{"formula": "BaWAs3", "sg": "C2/m", "xc": "GGA-PBEsol", "atomic volume [Å³ per atom]": 27.9}
{"formula": "ordered AgAlSTe0.5Se0.5", "sg": "P1", "case": "P1 ordering, 50% unlike pairs", "xc": "r²SCAN", "atomic volume [Å³ per atom]": 24.0}
{"formula": "ordered Mg0.2Hg0.8S0.4Se0.6", "sg": "R3m", "case": "biaxially strained by -1.5% in the (0001) plane", "xc": "r²SCAN", "atomic volume [Å³ per atom]": 27.0}
{"formula": "AgNi4Sn", "sg": "F-43m", "xc": "SevenNet-l3i5 (machine-learned potential)", "atomic volume [Å³ per atom]": 13.6}
{"formula": "Ni3GeS4", "sg": "Pmm2", "xc": "HSE", "atomic volume [Å³ per atom]": 16.3}
{"formula": "NiAu2", "sg": "C2/m", "xc": "GGA-PBEsol", "atomic volume [Å³ per atom]": 14.8}
{"formula": "CaZn2Bi2", "sg": "P-3m1", "xc": "WC", "atomic volume [Å³ per atom]": 26.7}
{"formula": "BaAl2Ga2O7", "sg": "P63/m", "case": "at 4.5 GPa", "xc": "AM05", "atomic volume [Å³ per atom]": 11.9}